Calculated properties

Al3P2As (space group P3m1), Al(P) (q = 0) defect (site 1 of 2), 24-atom supercell, elemental reference states by PBEsol+D3(BJ) (remark: doubtful: it includes the strain energy of another functional's geometry) → energy of formation 3.89 eV
VHfTaC3 (space group P3m1), neutral Ta-on-V antisite, 24-atom cell, from the pure elements by HSE06 hybrid DFT (remark: doubtful: it includes the strain energy of another functional's geometry) → energy of formation -0.56 eV
SrTaIr (space group P4/nmm), V(Ir) (q = 0) defect, 24-atom supercell, elemental reference states by DFT (PBEsol) → energy of formation 4.00 eV
Ba2PdAu3Zn4 (space group P-4m2), V(Au) (q = 0) defect (5-fold site), 30-atom supercell, elemental reference states by r2SCAN+SOC (remark: doubtful: it includes the strain energy of another functional's geometry) → energy of formation 1.73 eV
ordered Cd0.875Zn0.125Se0.125Te0.875 (space group R3m), Te(Cd) (q = 0) defect (site 3 of 7), 48-atom supercell, elemental reference states by HSE06 hybrid DFT (remark: doubtful: it includes the strain energy of another functional's geometry) → energy of formation 2.68 eV
SrNi2Ge (space group P63/mmc), Sr(i) (q = 0) defect, 32-atom supercell, elemental reference states by HSE06 hybrid DFT (remark: doubtful: it includes the strain energy of another functional's geometry) → energy of formation 3.62 eV
Sc5ZrIn4 (space group P4/mmm), neutral Sc vacancy (site 2 of 3), 40-atom cell, from the pure elements by DFT (PBEsol) → energy of formation 1.45 eV
ordered Sn0.125Si0.375Ge0.5 (space group Pm), V(Si) (q = 0) defect (site 1 of 6), 32-atom supercell, elemental reference states by MACE-MPA-0 (machine-learned potential) → energy of formation 1.64 eV